According to r²SCAN, a (001)-oriented surface of CaIrO4 [P2_1] (top layer Ca, then 2 O) has a tensile surface stress averaged over directions of -0.4 N/m. At the r²SCAN level, the (010) surface of Sc5As2Se [Pnma] (ending in As over Sc) shows a tensile surface stress averaged over directions of 1.3 N/m. According to r²SCAN, a (111)-oriented surface of Ti3ZnC [Pm-3m] (top layer half a plane of C, then Ti3Zn) has a tensile surface stress averaged over directions of 1.6 N/m. At the r²SCAN level, a (101)-oriented surface of Sc3RuZn2 [P4/mmm] (top layer ScZn, then ScRu) shows a tensile surface stress averaged over directions of 1.9 N/m. According to r²SCAN, the (0001) surface of Hf2Al4C5 [R-3m] (ending in Al over C) has a tensile surface stress averaged over directions of 2.5 N/m. At the r2SCAN+rVV10 level, the (110) surface of rock-salt SnSb [Fm-3m] (ending in SnSb over SnSb) shows a tensile surface stress averaged over directions of 0.7 N/m. At the r²SCAN level, the (010) surface of LaTi2O5 [Pmmn] (ending in O over Ti) shows a tensile surface stress averaged over directions of 1.9 N/m. At the r²SCAN level, the (001) surface of DyBi2O4Br [P4/mmm] (ending in half a plane of Br over Bi) (remark: 4f levels left out) shows a tensile surface stress averaged over directions of 0.3 N/m. At the r²SCAN level, a (010)-oriented surface of Ca4MgS5 [Immm] (top layer Ca4MgS5, then Ca4MgS5) shows a tensile surface stress averaged over directions of 1.1 N/m. According to r²SCAN, a (010)-oriented surface of SnNb5Se8 [C2/m] (top layer SnNb5Se8, then SnNb5Se8) has a tensile surface stress averaged over directions of 0.0 N/m. At the r²SCAN level, the (210) surface of FeB-type LaSi [Pnma] (ending in Si over La) shows a tensile surface stress averaged over directions of 1.1 N/m. At the r²SCAN level, a (100)-oriented surface of Heusler MgNi2In [Fm-3m] (top layer half a plane of Ni, then MgIn) shows a tensile surface stress averaged over directions of -0.5 N/m.